First-principles data

K2GeSe3 (space group P-1), potassium vacancy defect, site 2i at 0.1 0.2 0.12, in the growth that favours it most
functional: r2SCAN+rVV10 with HSE06 band edges
remark: further charges may be stable
defect formation energy with EF halfway between the VBM and CBM: 0.76 eV

ordered MgSe0.5S0.5 (space group R-3m), lithium substitutional on magnesium
functional: r2SCAN with HSE06 band edges
remark: further charges may be stable
(0/−1) acceptor level above the valence band: 0.24 eV
(0/−1) acceptor level below the conduction band: 2.66 eV

TiTaC2 (space group P4/mmm), dilute oxygen substitutional on carbon
functional: r2SCAN
dissolution enthalpy under solute-saturated conditions: 0.13 eV
solute-induced volume change: 0.4 Å³ per solute atom

MgZnCoF6 (space group P-31c), (11-20)-oriented surface, 3 F termination above MgZnCo, from the bulk band edges
functional: HSE06
E_vac − E_CBM: 2.98 eV

K2NaTlF6 (space group Fm-3m), (100)-oriented surface, half a plane of K2F2 termination above NaTlF4, from the bulk band edges
functional: r2SCAN
E_vac − E_CBM: 2.86 eV

Co2Ni3Cu (space group P4/mmm), (100)-oriented surface, half a plane of Ni termination above Co2Cu
functional: r2SCAN
workfunction: 4.36 eV

α-Ga2O3 (space group R-3c), Al on Ga's site
functional: r2SCAN with HSE06 band edges
(+1/0) donor level above the valence band: 0.75 eV
(+1/0) donor level below the conduction band: 3.87 eV

Zn0.5Co0.5PtF6 (space group R-3), randomly mixed alloy
functional: HSE06
computed bandgap energy: 3.41 eV

carbon (space group Fd-3m), nitrogen–tin defect pair (N_C–Sn_C)
functional: HSE06
complex binding energy for N_C^{+1} + Sn_C^{0} ⇌ (N_C-Sn_C)^{+1} (energy cost of separating the pair): 1.58 eV
complex binding energy for N_C^{0} + Sn_C^{0} ⇌ (N_C-Sn_C)^{0} (energy cost of separating the pair): 1.52 eV
complex binding energy for N_C^{-1} + Sn_C^{0} ⇌ (N_C-Sn_C)^{-1} (energy cost of separating the pair): 2.28 eV

BaSrMn2O6 (space group P63/mmc), (10-11) surface, ending in O (out of BaO3) over Sr, from the bulk band edges
functional: r2SCAN+U
E_vac − E_CBM: 3.15 eV

BaY4Si5O17 (space group P2_1/m), (010)-oriented surface, half a plane of O termination above O and Y, from the bulk band edges
functional: HSE06
ionization energy: 7.97 eV

cesium nickel bromide (space group P6_3/mmc), (11-20)-oriented surface, half a plane of CsNiBr termination above Br
functional: r2SCAN+U+rVV10
Δz of surface Br (positive away from the slab center): 0.53 Å
Δz of surface Cs (positive away from the slab center): -0.25 Å
Δz of surface Ni (positive away from the slab center): -0.53 Å

CdInPS (space group R3m), yttrium substitutional on cadmium, in the growth that favours it most
functional: r2SCAN+rVV10 with HSE06 band edges
defect formation energy with EF halfway between the VBM and CBM: 1.05 eV

Rb2LiDyBr6 (space group Fm-3m), (110)-oriented surface, half a plane of Br termination above Rb2LiDyBr2
functional: r2SCAN+rVV10
Δz of surface Br (positive away from the slab center): -0.06 Å

low quartz (silica), magnesium–fluorine defect pair (Mg_Si–F_i)
functional: HSE06
remark: Mg_Si–F_i(+2) can rearrange into a lower defect; the host may rearrange around Mg_Si–F_i(+2); Mg_Si–F_i can rearrange into a lower defect; shallow levels aren't counted
highest stable q: 2 e

calcium-ferrite-type CaGa2O4 (space group Pnma), (100) surface, ending in Ca over O, from the bulk band edges
functional: HSE06
E_vac − E_CBM: 0.94 eV

ordered Hg0.4Cd0.4Zn0.2Se (space group I-4m2), (100)-oriented surface, Hg2Cd2ZnSe5 termination above Hg2Cd2ZnSe5
functional: r2SCAN+rVV10
half the trace of the surface stress tensor (tensile positive): 0.4 N/m

hexagonal lanthanum oxide (space group P-3m1), interstitial bromine (Br_i) diffusion, q = -1
functional: HSE06
migration energy in the (0 0 1) plane: 0.93 eV

BaSiN2 (space group Cmce), C on N's site, site 8e at 0.25 0.4 0.25
functional: r2SCAN with HSE06 band edges
(+1/0) donor level above the valence band: 0.61 eV
(+1/0) donor level below the conduction band: 3.51 eV
(0/−1) acceptor level above the valence band: 1.55 eV
(0/−1) acceptor level below the conduction band: 2.57 eV

CsTi2Cl7 (space group P21/m), (100) surface, ending in Cs over Cl, from the bulk band edges
functional: r2SCAN+U+rVV10
ionization energy: 5.56 eV

Ba5Er2Al2ZrO13 (space group P6_3/mmc), (0001)-oriented surface, BaO termination above Al, from the bulk band edges
functional: HSE06
remark: 4f levels left out
ionization energy: 5.87 eV

La3Pt4 (space group R-3), neutral lanthanum vacancy defect, La-rich
functional: r2SCAN
E_form: 3.82 eV

AgZn2GaSe4 (space group Pm), selenium vacancy defect, site 1a at 0.14 0 0.34, in the growth that favours it most
functional: r2SCAN with HSE06 band edges
remark: further charges may be stable
defect formation energy with EF halfway between the VBM and CBM: 1.89 eV

columbite-type tin dioxide, (023)-oriented surface, SnO2 termination above SnO2
functional: r2SCAN
Δz of surface Sn (positive away from the slab center): -0.24 Å